[rev-vdW-DF2] Ta in place of one Si atom in the top plane of the Ru/Si-terminated CsCl-type RuSi(110) surface: Ta height above the topmost atoms of the clean surface = 0.06 Å, Δr(Ta) relative to the lattice site = 0.06 Å, closest tantalum–ruthenium contact distance = 2.64 Å, closest tantalum–silicon contact distance = 2.86 Å, atoms-in-molecules (AIM) charge of tantalum = 1.18 e, largest atomic displacement in the host lattice = 0.14 Å
[rev-vdW-DF2] Ta_Pd in Pd(100) (site depth 3.9 Å): Ta height above the topmost atoms of the clean surface = -3.86 Å, Δr(Ta) relative to the lattice site = 0.02 Å, closest tantalum–palladium contact distance = 2.72 Å, atoms-in-molecules (AIM) charge of tantalum = 1.55 e, largest atomic displacement in the host lattice = 0.04 Å
[rev-vdW-DF2] Ta in place of one Ti atom 1.0 Å below the Si-terminated C54-TiSi2(111) surface, axes a < b < c (remark: the clean surface is partly reconstructed): Ta height above the topmost atoms of the clean surface = -1.00 Å, Δr(Ta) relative to the lattice site = 0.03 Å, closest tantalum–silicon contact distance = 2.52 Å, atoms-in-molecules (AIM) charge of tantalum = 0.72 e, largest atomic displacement in the host lattice = 0.07 Å
[rev-vdW-DF2] Ta in place of one Si atom 4.5 Å below the Si-terminated hexagonal MoSi2(10-11) surface: Ta height above the topmost atoms of the clean surface = -4.51 Å, Δr(Ta) relative to the lattice site = 0.08 Å, closest tantalum–molybdenum contact distance = 2.64 Å, closest tantalum–silicon contact distance = 2.67 Å, atoms-in-molecules (AIM) charge of tantalum = 0.84 e, largest atomic displacement in the host lattice = 0.14 Å
[rev-vdW-DF2] Ta-substituted PtSi(011) (Si-terminated, one Si → Ta, site depth 5.1 Å), axes chosen so that b < a < c: Ta height above the topmost atoms of the clean surface = -5.03 Å, Δr(Ta) relative to the lattice site = 0.38 Å, closest tantalum–platinum contact distance = 2.54 Å, closest tantalum–silicon contact distance = 2.85 Å, atoms-in-molecules (AIM) charge of tantalum = 1.53 e, largest atomic displacement in the host lattice = 0.59 Å
[rev-vdW-DF2] Ta_Rh in Rh(111) (site depth 2.2 Å): Ta height above the topmost atoms of the clean surface = -2.07 Å, Δr(Ta) relative to the lattice site = 0.08 Å, closest tantalum–rhodium contact distance = 2.63 Å, atoms-in-molecules (AIM) charge of tantalum = 1.50 e, largest atomic displacement in the host lattice = 0.06 Å
[rev-vdW-DF2] substitutional Ta atom in the top layer of Ti(0001) (remark: magnetic, but relaxed without spin): Ta height above the topmost atoms of the clean surface = -0.18 Å, Δr(Ta) relative to the lattice site = 0.18 Å, closest tantalum–titanium contact distance = 2.70 Å, atoms-in-molecules (AIM) charge of tantalum = -1.43 e, largest atomic displacement in the host lattice = 0.11 Å
[rev-vdW-DF2] Ta in place of one Co atom 3.8 Å below the Si-terminated CoSi2(111) surface, Ta relaxes off the site: Ta height above the topmost atoms of the clean surface = -2.93 Å, Δr(Ta) relative to the lattice site = 0.85 Å, closest tantalum–silicon contact distance = 2.47 Å, atoms-in-molecules (AIM) charge of tantalum = 0.77 e, largest atomic displacement in the host lattice = 1.14 Å
[rev-vdW-DF2] Al/Rh-terminated RhAl(110) with one outermost Al atom replaced by Ta: Ta height above the topmost atoms of the clean surface = -0.03 Å, Δr(Ta) relative to the lattice site = 0.03 Å, closest tantalum–rhodium contact distance = 2.60 Å, closest tantalum–aluminum contact distance = 3.02 Å, atoms-in-molecules (AIM) charge of tantalum = 1.19 e, largest atomic displacement in the host lattice = 0.12 Å
[rev-vdW-DF2] single Ta-for-Ni substitution 3.8 Å under the terminating Si plane of NiSi2(111) (remark: a whole plane shifted sideways, so it may depend on the slab's size): Ta height above the topmost atoms of the clean surface = -3.56 Å, Δr(Ta) relative to the lattice site = 0.25 Å, closest tantalum–silicon contact distance = 2.51 Å, atoms-in-molecules (AIM) charge of tantalum = 0.65 e, largest atomic displacement in the host lattice = 0.62 Å
[rev-vdW-DF2] Al/Co-terminated CoAl(110) with one Al atom 4.1 Å below the surface replaced by Ta: Ta height above the topmost atoms of the clean surface = -4.08 Å, Δr(Ta) relative to the lattice site = 0.04 Å, closest tantalum–cobalt contact distance = 2.46 Å, closest tantalum–aluminum contact distance = 2.86 Å, atoms-in-molecules (AIM) charge of tantalum = 0.92 e, largest atomic displacement in the host lattice = 0.09 Å
[rev-vdW-DF2] substitutional Ta at the Cu site 1.0 Å below the Al-terminated θ-CuAl2(001) surface: Ta height above the topmost atoms of the clean surface = -0.75 Å, Δr(Ta) relative to the lattice site = 0.42 Å, closest tantalum–aluminum contact distance = 2.68 Å, closest tantalum–copper contact distance = 2.72 Å, atoms-in-molecules (AIM) charge of tantalum = -0.81 e, largest atomic displacement in the host lattice = 1.03 Å
[rev-vdW-DF2] Al3Sc(111) slab with one Ta atom substituted at the Sc site 0.2 Å below its Al/Sc-terminated surface: Ta height above the topmost atoms of the clean surface = -0.47 Å, Δr(Ta) relative to the lattice site = 0.23 Å, closest tantalum–aluminum contact distance = 2.69 Å, atoms-in-molecules (AIM) charge of tantalum = -0.71 e, largest atomic displacement in the host lattice = 0.07 Å
[rev-vdW-DF2] Ta-substituted NbSi2(10-12) (Si-terminated, one Si → Ta, site depth 1.9 Å): Ta height above the topmost atoms of the clean surface = -1.91 Å, Δr(Ta) relative to the lattice site = 0.17 Å, closest tantalum–niobium contact distance = 2.63 Å, closest tantalum–silicon contact distance = 2.65 Å, atoms-in-molecules (AIM) charge of tantalum = 0.54 e, largest atomic displacement in the host lattice = 0.66 Å
[rev-vdW-DF2] IrAl(110) slab with one Ta atom substituted at the Ir site 0.3 Å below its Al/Ir-terminated surface: Ta height above the topmost atoms of the clean surface = -0.16 Å, Δr(Ta) relative to the lattice site = 0.09 Å, closest tantalum–iridium contact distance = 2.64 Å, closest tantalum–aluminum contact distance = 2.73 Å, atoms-in-molecules (AIM) charge of tantalum = 0.83 e, largest atomic displacement in the host lattice = 0.36 Å
[rev-vdW-DF2] Al/Ni-terminated NiAl(110) with one Al atom 4.2 Å below the surface replaced by Ta: Ta height above the topmost atoms of the clean surface = -4.11 Å, Δr(Ta) relative to the lattice site = 0.06 Å, closest tantalum–nickel contact distance = 2.51 Å, closest tantalum–aluminum contact distance = 2.91 Å, atoms-in-molecules (AIM) charge of tantalum = 0.98 e, largest atomic displacement in the host lattice = 0.09 Å
[rev-vdW-DF2] Ta_Ir in Ir(100) (site depth 3.8 Å) (remark: the real surface reconstructs, unlike this one): Ta height above the topmost atoms of the clean surface = -3.77 Å, Δr(Ta) relative to the lattice site = 0.00 Å, closest tantalum–iridium contact distance = 2.72 Å, atoms-in-molecules (AIM) charge of tantalum = 1.53 e, largest atomic displacement in the host lattice = 0.06 Å
[rev-vdW-DF2] Ta occupying a single Si vacancy 3.1 Å below the δ-Ni2Si(100) surface with Ni termination, axes chosen so that b < a < c: Ta height above the topmost atoms of the clean surface = -2.92 Å, Δr(Ta) relative to the lattice site = 0.15 Å, closest tantalum–nickel contact distance = 2.40 Å, atoms-in-molecules (AIM) charge of tantalum = 1.15 e, largest atomic displacement in the host lattice = 0.22 Å